DFT results

Crystal & Space group & Method & Theoretical lowest direct G₀W₀ quasiparticle gap including SOC [eV] & Lowest direct bandgap relative to the fundamental bandgap (one-shot GW with spin-orbit interaction) [eV] \\
\hline
Pt2 S2 Si1 & Pbcn & G₀W₀@r2SCAN (with r2SCAN's spin-orbit coupling added) & 0.90 & 0.37 \\
In2 S3 Te1 Zn1 & P2/m & G₀W₀@r2SCAN (with r2SCAN's spin-orbit coupling added) & 1.90 & 0.00 \\
wurtzite BP & - & G₀W₀@r2SCAN & 3.80 & 1.89 \\
K1 S2 Sc1 & R$\bar{3}$m & G₀W₀@r2SCAN & 4.42 & 0.91 \\
Al2 Be1 C2 & I$\bar{4}$2d & G₀W₀@r2SCAN & 1.70 & 0.00 \\
Bi3 K8 O24 Ta5 & R$\bar{3}$m & G₀W₀@r2SCAN (with r2SCAN's spin-orbit coupling added) & 3.25 & 0.05 \\
C4 Ge1 Si3 & Pmn2$_{1}$ & G₀W₀@r2SCAN (with r2SCAN's spin-orbit coupling added) & 3.80 & 0.26 \\
B1 Ga1 P2 & P$\bar{4}$m2 & G₀W₀@r2SCAN (with r2SCAN's spin-orbit coupling added) & 1.60 & 0.24 \\
As2 Si1 Zn1 & Pna2$_{1}$ & G₀W₀@r2SCAN (with r2SCAN's spin-orbit coupling added) & 2.01 & 0.20 \\
AgBiP2Se6 & R3 & G₀W₀@r2SCAN (with r2SCAN's spin-orbit coupling added) & 2.14 & 0.09 \\
Al2 O1 Se2 & P$\bar{3}$m1 & G₀W₀@r2SCAN (with r2SCAN's spin-orbit coupling added) & 5.33 & 0.00 \\
Br2 Ca2 O1 & Pnma & G₀W₀@r2SCAN (with r2SCAN's spin-orbit coupling added) & 6.19 & 0.00 \\
Cl3 Lu1 & R$\bar{3}$c & G₀W₀@r2SCAN (with r2SCAN's spin-orbit coupling added) & 7.98 & 0.24 \\
Cd3 Ge1 Li2 S1 Se2 Te3 & Cm & G₀W₀@r2SCAN (with r2SCAN's spin-orbit coupling added) & 1.92 & 0.00 \\
Ba2 Nb1 O6 Tl1 & R$\bar{3}$m & G₀W₀@r2SCAN (with r2SCAN's spin-orbit coupling added) & 4.26 & 0.06 \\
Bi2 Na4 Sr1 & R$\bar{3}$m & G₀W₀@r2SCAN (with r2SCAN's spin-orbit coupling added) & 0.60 & 0.00 \\
Cl4 Na2 Sn1 & Fmm2 & G₀W₀@r2SCAN (with r2SCAN's spin-orbit coupling added) & 3.87 & 0.01 \\
Cs3 O8 P2 Sc1 & P$\bar{3}$m1 & G₀W₀@r2SCAN (with r2SCAN's spin-orbit coupling added) & 7.74 & 0.12 \\
CsYCd2Te4 & C2/m & G₀W₀@r2SCAN (with r2SCAN's spin-orbit coupling added) & 2.81 & 0.08 \\
Au2 Ba1 Si1 Te4 & I222 & G₀W₀@r2SCAN (with r2SCAN's spin-orbit coupling added) & 0.89 & 0.00 \\
Zn2SiO4-III & Pnma & G₀W₀@r2SCAN (with r2SCAN's spin-orbit coupling added) & 5.76 & 0.00 \\
Mg1 O3 Zn2 & Cmc2$_{1}$ & G₀W₀@r2SCAN (with r2SCAN's spin-orbit coupling added) & 4.09 & 0.00 \\
chalcopyrite CdGeAs$_{2}$ & - & G₀W₀@r2SCAN (with r2SCAN's spin-orbit coupling added) & 0.36 & 0.00 \\
zinc-blende AlN & - & G₀W₀@r2SCAN & 6.33 & 0.98 \\
I1 N1 O1 W1 & Pnma & G₀W₀@r2SCAN (with r2SCAN's spin-orbit coupling added) & 1.18 & 0.08 \\
As1 Sr1 & P$\bar{6}$2m & G₀W₀@r2SCAN (with r2SCAN's spin-orbit coupling added) & 1.93 & 0.82 \\
O2 Si1 & P2$_{1}$2$_{1}$2$_{1}$ & G₀W₀@r2SCAN & 9.60 & 0.00 \\
HgInGaTe4 & P212121 & G₀W₀@r2SCAN (with r2SCAN's spin-orbit coupling added) & 1.12 & 0.00 \\
Pt2 S1 Se1 & P$\bar{4}$m2 & G₀W₀@r2SCAN (with r2SCAN's spin-orbit coupling added) & 1.08 & 0.00 \\
Al1 In1 Sb2 & P$\bar{4}$m2 & G₀W₀@r2SCAN (with r2SCAN's spin-orbit coupling added) & 1.17 & 0.00 \\
Be1 Br4 Se4 Zn5 & P$\bar{4}$2m & G₀W₀@r2SCAN (with r2SCAN's spin-orbit coupling added) & 4.10 & 0.00 \\
B2AsP & I-42d & G₀W₀@r2SCAN (with r2SCAN's spin-orbit coupling added) & 2.21 & 0.20 \\